Sr3BrCl5 [Amm2]
functional: PBEsol
Θ_D (elastic): 215.7 K

La2AgF8 [C2/m]
functional: PBEsol
Θ_D (elastic): 256.1 K

tetragonal In2BP3 [I-4m2]
functional: rev-vdW-DF2
Θ_D (elastic): 349.5 K

BaSrNb4O12 [P2/m]
functional: PBE0-1/3
Θ_D (elastic): 471.9 K

tetragonal Hf2CuIn [P4/mmm]
functional: HSE06
Θ_D (elastic): 217.4 K

cubic MnCoNiIn [F-43m]
functional: PBEsol
Θ_D (elastic): 392.7 K

LiAgTa2Se6 [R3]
functional: PBEsol
Θ_D (elastic): 191.4 K

orthorhombic CdMg3O4 [Cmmm]
functional: r²SCAN
Θ_D (elastic): 675.4 K

monoclinic Be2Ge2P3Sb [C2]
functional: PBEsol
Θ_D (elastic): 455.7 K

tetragonal VPd2Ni [P4/mmm]
functional: PBEsol
Θ_D (elastic): 420.8 K

monoclinic Y2Se3 [C2/c]
functional: PBEsol
Θ_D (elastic): 261.2 K

rhombohedral KLi4NBr2 [R-3m]
functional: PBEsol
Θ_D (elastic): 313.7 K

tetragonal ScZrP2 [P4/mmm]
functional: HSE06
Θ_D (elastic): 540.2 K

monoclinic InGa2Sb3 [C2/m]
functional: PBEsol
Θ_D (elastic): 219.1 K

orthorhombic CSi7 [Amm2]
functional: PET-OMAD-S (machine-learned potential)
Θ_D (elastic): 622.2 K

tetragonal FeCu5Pt2 [I4/mmm]
functional: MACE-MPA-0 (machine-learned potential)
remark: not the ground state
Θ_D (elastic): 304.9 K

trigonal Sc2InGaO6 [P-3m1]
functional: PBEsol
Θ_D (elastic): 431.9 K

rhombohedral Ba2AuP [R-3m]
functional: MACE-MPA-0 (machine-learned potential)
Θ_D (elastic): 127.8 K

orthorhombic Sn2Si5C [Cmm2]
functional: PET-MAD-S 1.6 (machine-learned potential)
Θ_D (elastic): 419.6 K

Ag2SbS3 [Imm2]
functional: HSEsol
remark: doubtful: it relaxed to a cell whose proportions differ from the given one's by over 8%
Θ_D (elastic): 204.1 K

monoclinic Sn5SeTe4 [C2/m]
functional: PBEsol
Θ_D (elastic): 229.4 K

GaSiSb [P-3m1]
functional: PBEsol
Θ_D (elastic): 304.6 K

rhombohedral NaLaTe2 [R-3m]
functional: optB88-vdW
Θ_D (elastic): 200.6 K

Y2SnS [R-3m]
functional: PBEsol
Θ_D (elastic): 242.2 K

triclinic CsSiTe3 [P-1]
functional: PBEsol
Θ_D (elastic): 114.5 K

monoclinic Ta6Zn2GaAl3 [C2]
functional: SevenNet-0 (machine-learned potential)
Θ_D (elastic): 196.4 K

rhombohedral YInSe2 [R-3m]
functional: PBEsol
Θ_D (elastic): 236.0 K

NaLiCoSnO4 [P2/m]
functional: MACE-MPA-0 (machine-learned potential)
Θ_D (elastic): 425.0 K

rhombohedral Al5PSb4 [R3m]
functional: PBEsol
Θ_D (elastic): 305.3 K

monoclinic MgZn3TeSe3 [Pm]
functional: PBEsol
Θ_D (elastic): 245.2 K

orthorhombic Cu2SiS3 [Imm2]
functional: HSEsol
Θ_D (elastic): 398.7 K

rhombohedral Zr2CO [R-3m]
functional: PBEsol
Θ_D (elastic): 593.4 K